DFT results

PBEsol run on face-centered cubic palladium (remark: doubtful) finished: DOS near EF (about ±0.4 eV) = 1.610 states/eV per atom
optB88-vdW run on trigonal SnPtSe4 (P-3m1), neutral Sn-on-Se antisite (next to 3 Sn), supercell of 24 atoms finished: DOS near EF (about ±0.4 eV) = 0.292 states/eV per atom
SCAN run on cubic Laves phase YIr2 finished: DOS near EF (about ±0.4 eV) = 0.771 states/eV per atom
PBE run on trigonal CoCuGa3 (P3m1) finished: DOS near EF (about ±0.4 eV) = 0.345 states/eV per atom
PBEsol run on trigonal ordered TlAlPSb0.75As0.25 (P3m1) finished: DOS near EF (about ±0.4 eV) = 0.196 states/eV per atom
LDA run on hexagonal AgZn2 (P6_3/mmc) (remark: doubtful) finished: DOS near EF (about ±0.4 eV) = 0.183 states/eV per atom
LDA run on orthorhombic ordered ZrTa0.5Nb0.5N2 (Pmm2) finished: DOS near EF (about ±0.4 eV) = 0.348 states/eV per atom
r2SCAN run on IrCuAl2 (P4/mmm), Zn substituting for Al, 25% Zn finished: DOS near EF (about ±0.4 eV) = 0.262 states/eV per atom